Calculated properties

crystal & symmetry & case & functional & remark & result \\
\hline
CdSb2O4 & P4_2/mbc, no. 135 & temperature: 300 & r²SCAN & - & phonon thermal conductivity κ_ph in the direction where it is highest, from the Boltzmann equation with r2SCAN at 300 K 2.65 W/m·K; isotopically pure average lattice thermal conductivity at 300 K (r2SCAN, BTE) 2.04 W/m·K; four-phonon scattering rate of heat-carrying phonons normalized to their total rate at 300 K (Boltzmann equation, r2SCAN functional) 25.9 %; thermal-conductivity-weighted median phonon mean free path at 300 K from r2SCAN BTE calculations 9.6 nm; κ_lat along the a axis at 300 K from the phonon Boltzmann equation in r2SCAN 1.71 W/m·K; BTE-calculated b-direction phonon thermal conductivity κ_ph at 300 K in r2SCAN 1.71 W/m·K \\
(013)-oriented AuCu3BaTe2 surface & P2_1/m, no. 11 & - & r²SCAN & - & E_surf 0.45 J m⁻² \\
Ga3Zn2N4 & Pbam, no. 55 & - & r²SCAN & - & enthalpy of formation -0.37 eV atom⁻¹ \\
lithium metaborate & R-3m, no. 166 & - & HSE06, on the structure from r²SCAN & - & ε_∞ (HSE06) 2.38 \\
ThNaS2 & R-3m, no. 166 & - & r²SCAN+rVV10 & - & calculated band gap 0.00 eV \\
Pb2Tm5Ge2 & Cmce, no. 64 & - & r²SCAN & - & λ_ep⟨(ħω)²⟩ 50 meV²; ω_log (r2SCAN) 10.0 meV \\
MgSiAs2 & P-42c & - & r²SCAN & - & crystallographic density D_x 3.59 g/cm3; formation energy ΔE_cp relative to the most competing phases 53 meV atom⁻¹; atomisation energy per atom 3.40 eV atom⁻¹ \\
Ir3Pt2Tl2KTe10 & C2/m, no. 12 & - & r²SCAN & - & atomic volume 30.8 Å3/atom \\
TiSc11O16 & I4/mmm, no. 139 & - & r²SCAN & - & energy width ΔE of the transparent range above the lowest plasmon resonance 0.70 eV; width of the photon-energy interval showing hyperbolic behaviour 0.10 eV; CIE 1976 a,b chroma 78; color coordinate L* 66; CIELAB a* 30; CIE 1976 colour parameter b* 71 \\
AuSbTe & P3m1, no. 156 & - & r²SCAN+rVV10 & - & crystallographic density D_x 9.79 g/cm3; formation energy ΔE_cp relative to the most competing phases 35 meV atom⁻¹; atomisation energy per atom 3.12 eV atom⁻¹; N(E_F) 0.37 per eV per atom \\
AlSi4C4N & R3m, no. 160 & temperature: 300 & Boltzmann equation in r²SCAN & - & average κ_L (r2SCAN, 300 K) 266.6 W/m·K; lowest directional κ_L at 300 K (r2SCAN, phonon BTE) 189.93 W/m·K; ratio of maximum to minimum directional lattice thermal conductivity at 300 K from the Boltzmann transport equation with the r2SCAN functional 1.61; mean relative phonon linewidth at 300 K (BTE, r2SCAN) 0.15 %; off-diagonal share of the lattice thermal conductivity at 300 K from r2SCAN Boltzmann transport 0.20 % \\
Li6Zn2In4Ga8Se12S5 & P-3m1 & - & r²SCAN & - & calculated E_P at the smallest direct gap 1.91 eV \\
(10-1)-oriented Sn3Ag6Ge3Si4P12 surface & Cm, no. 8 & - & r²SCAN+rVV10 & may be polar & E_surf 1.06 J m⁻² \\
Nb2Au3Cu3Se8 & R3m, no. 160 & temperature: 300 & Boltzmann equation in r²SCAN & - & directionally averaged lattice thermal conductivity κ_L at 300 K from the r2SCAN phonon BTE 0.53 W/m·K; lowest directional κ_L at 300 K (r2SCAN, phonon BTE) 0.50 W/m·K; ratio of maximum to minimum directional lattice thermal conductivity at 300 K from the Boltzmann transport equation with the r2SCAN functional 1.19; mean relative phonon linewidth at 300 K (BTE, r2SCAN) 4.27 %; off-diagonal share of the lattice thermal conductivity at 300 K from r2SCAN Boltzmann transport 15.68 % \\
GeSiC2 & Pmc21 & carriers: holes & a thermal average over PBEsol's bands (fitted to HSE06's, with spin-orbit coupling) & - & conductivity effective mass of holes from the HSE06 band structure 0.810 mₑ \\
Te3Se & C2/m, no. 12 & - & r²SCAN+rVV10 & - & modulus of rigidity (G) 9 GPa; Young's modulus E 25 GPa \\